DFT results

When the Sr-Mg-In-Al compound SrMgIn2Al (space group I-4m2) is calculated with r2SCAN, the length of lattice vector a is 4.599 angstrom and the c-axis length is 12.42 angstrom.